Simulation summary

Zr3PdPt2ZnAl2 (Amm2) | DFT (r2SCAN) | Fermi-level density of states: 0.51 per eV per atom